DFT results

Formula & Space group & Case & Method & Remark & Surface energy [J/m²] \\
\hline
HfO2 & P42/nmc & (100) surface, 9.0 Å film & LDA & doubtful: it includes the strain energy of another functional's geometry & 1.81 \\